Computed values

P63/m Si3N4(0001) grown on Fm-3m CoSi2(111)
functional: r2SCAN+rVV10
remark: this method missed its lab check
film's static dielectric constant along the surface normal: 7.78

Pnma SrZrO3(010) grown on Fm-3m Ir(100)
functional: r2SCAN+rVV10
remark: it rests on a soft mode; this method missed its lab check
film's static dielectric constant along the surface normal: 34.5

I-42d SiO2(100) on Im-3m Fe(110)
functional: r2SCAN+rVV10
remark: this method missed its lab check
film's static dielectric constant along the surface normal: 3.77

Pnma YAlO3(001) grown on Fm-3m Rh(110)
functional: r2SCAN+rVV10
remark: this method missed its lab check
film's static dielectric constant along the surface normal: 17.4

P4/nmm LaOCl(001) grown on I41/amd Mo2N(001)
functional: r2SCAN+rVV10
remark: this method missed its lab check
film's static dielectric constant along the surface normal: 10.5

Fm-3m CaF2(111) grown on 1L GaSe
functional: r2SCAN+rVV10
remark: this method missed its lab check
film's static dielectric constant along the surface normal: 6.91

P41212 SiO2(100) grown on Fm-3m Rh(111)
functional: r2SCAN+rVV10
remark: this method missed its lab check
film's static dielectric constant along the surface normal: 4.11

P42/nmc HfO2(001) grown on P63mc MoN(10-10)
functional: r2SCAN+rVV10
remark: this method missed its lab check
film's static dielectric constant along the surface normal: 16.8